Simulation summary

intermetallic BaMgAgGa in R3m, #160, neutral Xe at an interstitial site (Xe$_{\mathrm{i}}$), 32-atom supercell, elemental reference states by DFT (PBEsol) -> formation energy 2.61 eV
intermetallic Cu$_5$In(10-10) in P-62m, #189, slab thickness = 4.0 Å by r2SCAN meta-GGA -> surface energy 1.63 J/m²
CsY2F7 in Cmmm, Cl substituting for F (site 2 of 3), 1 in 21 by HSE06 hybrid DFT -> lattice constant a 6.992 Å, lattice constant b 11.51 Å, lattice constant c 4.515 Å, mean distance from the doped site to its 2 nearest neighbours 2.633 Å, change in volume per atom 1.508 %
intermetallic BaMg$_2$Au(11-20) in R3m, #160, slab thickness = 9.6 Å by HISS -> density of states within about 0.2 eV of the Fermi level 0.662 states/eV per atom